α-cristobalite SiO$_2$(101) slab bearing 4.9 single silanols (≡Si-OH) per square nanometer of surface, band of the antisymmetric Si-O stretch of O bonded to two Si (one mode per cell) at the reacting site before the step O-SiMe3* + AlMe2(OiPr) → O-AlMe(OiPr)* + SiMe4 (earlier: SiMe3(NMe2) binds at O-H and loses NMe2 as HNMe2), cell covering 1.6 square nanometres by PBEsol (remark: not checked against measurements; rough, from few k-points) => IR intensity per cell summed over both in-plane directions 12 km/mol